First-principles data

Calculations on a surface Ni atom (bonded to 4 Si, and to S of the adsorbate; 0.3 Å above the adsorbate-free surface's top heavy atom) beside intact adsorbed BuSH on clean NiSi(010) (Pnma setting, b the shortest axis) (adsorbed at an areal density of 0.89/nm²) with r2SCAN ΔSCF on r2SCAN+rVV10 geometries (remark: its lab check passed, but had no case like this; the thin slab distorts; the surface is metastable, as it has a lower form; at best metastable, as a reacted form is lower) yield a Ni 2p3/2 binding energy shift relative to the substrate peak of -0.65 eV, an initial-state Ni 2p3/2 chemical shift referenced to the substrate signal of -0.61 eV and a final-state term of ΔE<sub>B</sub>(Ni 2p3/2) relative to the substrate peak of -0.04 eV. With r2SCAN ΔSCF on r2SCAN+rVV10 geometries, we obtain for a Ni atom (in C3NiO3; bonded to 3 C, and to 3 Ir of the surface) of the adsorbed product of the step Ni(CO)4 → Ni(CO)3* + CO* on pristine iridium (111) substrate (adsorbed at an areal density of 0.98/nm²) (remark: not checked against measurements; the product may have lower forms; less sure for a transition metal in a compound) an E<sub>B</sub>(Ni 2p3/2) + Φ(adsorbate-free surface) − E<sub>B</sub>(Ni 2p3/2 of Ni bonded to 4 C in gas-phase Ni(CO)<sub>4</sub>) of -3.32 eV, a Ni 2p3/2 binding-energy shift excluding final-state relaxation, with the pre-adsorption surface work function added (reference: Ni bonded to 4 C in gas-phase Ni(CO)<sub>4</sub>) of -0.80 eV and a final-state (FS) term of the Ni 2p3/2 CLS (ref. Ni bound to 4 C in Ni(CO)<sub>4</sub> gas, adsorbate-free surface WF added) of -2.52 eV. Calculations on a Ni atom (in C3NiO3; bonded to 3 C, and to 3 Cu of the surface) of the adsorbed product of the step Ni(CO)4 → Ni(CO)3* + CO* on bare Cu(111) (coverage 1.14 per nm²) with RPBE ΔSCF on r2SCAN+rVV10 geometries (remark: not checked against measurements; the product may have lower forms; less sure for a transition metal in a compound) yield an E<sub>B</sub>(Ni 2p3/2) + Φ(adsorbate-free surface) − E<sub>B</sub>(Ni 2p3/2 of Ni bonded to 4 C in gas-phase Ni(CO)<sub>4</sub>) of -2.88 eV.